GeSi5N8 in I-4, neutral N interstitial, 28-atom cell by HSE06@PBE → theoretical largest spacing between adjacent energy levels near the Fermi level 1.645 eV, theoretical electronic gap between occupied and empty levels 1.581 eV, net μ_spin per cell 1 μ_B, largest atomic spin magnetic moment 0.185 μ_B
HgZnSSe in R3m, (11-20) surface plane, 6.1 Å slab by GGA-PBEsol → theoretical bandgap 1.30 eV
In2GaAlSb4 in Pmm2 by PET-OMat-S (machine-learned potential) → incompressibility 41 GPa
Pb3GeSn2 in P3m1 by PET-OMAD-S (machine-learned potential) → heat of formation 0.20 eV atom⁻¹
Sc6Se3Te2S4, nanosheet by HSE03 (remark: doubtful) → ionisation energy 6.50 eV
ordered Mg0.5Zn0.5Se in R-3m, (10-10) surface plane, 5.5 Å slab by PBEsol+D3(BJ) → CBM depth below vacuum 4.18 eV
Ti8CN3 in Cmmm by GGA-PBEsol → density of states within about 0.4 eV of the Fermi energy 0.533 states/eV per atom, Hill-averaged shear modulus GH 130.4 GPa, Hill-averaged Young's modulus 324.9 GPa, ν_VRH 0.246, longitudinal sound velocity vl (polycrystalline) 8.849 km s⁻¹, speed of sound (shear waves, polycrystal) 5.136 km s⁻¹
Sn2MgBr6 in P-31m, (10-10) surface plane, 6.1 Å slab by vdW-DF-C09 → theoretical Eg^dir 2.428 eV
Pb3SiC2, neutral Si vacancy in a sheet, 24-atom cell by GGA-PBEsol (remark: doubtful) → workfunction 4.60 eV
AlIn2ScN4 in Cm by HSE → theoretical bandgap 2.38 eV
nickel oxide, (001)-cut slab, ~8 Å thick, outermost Ni replaced by Zn by GGA-PBE → workfunction 3.85 eV
Al2YSi2 in P-3m1, (11-20) surface plane, 4.2 Å slab by WC (remark: doubtful: it includes the strain energy of another functional's geometry) → surface energy 1.19 J m-2
ZrHfSe2Te2 in Cm by LDA → density of states within about 0.2 eV of the Fermi energy 0.225 states/eV per atom
Hf3P2 in Pnma by GGA-PBEsol → density of states within about 0.4 eV of the Fermi energy 0.443 states/eV per atom
bcc indium, (001) surface plane, 9.3 Å slab by LDA → workfunction 4.08 eV [experiment: In (I4/mmm): work function 4.09 eV (polycrystal, photoelectric effect)]
L11 CuNi, (10-10) surface plane, 5.7 Å slab by AM05 (remark: doubtful: it includes the strain energy of another functional's geometry) → surface energy 2.66 J m-2
GaB2P3 in Cmc2_1 by MACE-MPA-0 (machine-learned potential) → heat of formation -0.21 eV atom⁻¹
FeAl2O4 in Fd-3m by HSE03 → largest atomic spin magnetic moment 3.290 μ_B
cesium hexafluoroantimonate in R-3, (11-20) surface plane, 11.3 Å slab by HSE06@PBE → CBM depth below vacuum 3.46 eV
ordered Cs0.5K0.5F in P4/mmm, (110) surface plane, 8.6 Å slab by r²SCAN → ionisation energy 5.53 eV
dhcp aluminum, (10-11) surface plane, 7.8 Å slab by GGA-PBE → mean distance to the closest neighbouring atom 2.801 angstrom, film thickness measured between the outermost atomic centers 6.937 angstrom, min. internuclear distance 2.745 angstrom
AlScLuN3 in Imm2, (010) surface plane, 6.8 Å slab by GGA-PBE → CBM depth below vacuum 2.89 eV
awaruite (FeNi3) by GGA-PBEsol → total magnetic moment per atom 1.22 μB per atom [experiment: saturation moment per atom 1.22 μB (single crystal, 300 K, atomically ordered, volume magnetization)]
palladium diselenide in Pa-3, (001) surface plane, 12.4 Å slab by optB86b-vdW (remark: doubtful: it includes the strain energy of another functional's geometry) → surface energy 0.54 J m-2
Zn2Cd2SeTe3 in R3m, substitutional As on the Se site, site fraction 1/4 by GGA-PBE → ΔE_sub 1.73 eV
3R-molybdenum disulfide, nanosheet, thickness of 4 layers by PBE+D3(BJ) (remark: doubtful) → CBM depth below vacuum 4.17 eV [experiment: MoS2 (P63/mmc): electron affinity 4 eV]
AlGaPSb in R3m, neutral Ga-on-Al antisite, supercell size: 28 atoms, reference: pure elements by r²SCAN (remark: doubtful: it includes the strain energy of another functional's geometry) → defect formation energy 0.12 eV
ordered Sb2Se1.5Te1.5 in P-1, (110) surface plane, 10.5 Å slab by GGA-PBE (remark: doubtful: it includes the strain energy of another functional's geometry) → surface energy 0.24 J m-2
ordered Sn0.5Si0.5O2 in Pmn2_1, (100) surface plane, 8.9 Å slab by GGA-PBEsol → ionisation energy 6.41 eV
PbLi3 in Fm-3m, neutral missing Li atom (next to 4 Li and 4 Pb), 32-atom simulation cell, Pb-rich chemical potentials by LAK (remark: doubtful: it includes the strain energy of another functional's geometry) → defect formation energy 0.56 eV
Ta2HfC3 in I4/mmm by PET-OMAD-S (machine-learned potential) → V/N 11.3 Å³ per atom
GST in Cm, (010) surface plane, 6.0 Å slab by LAK → CBM depth below vacuum 3.76 eV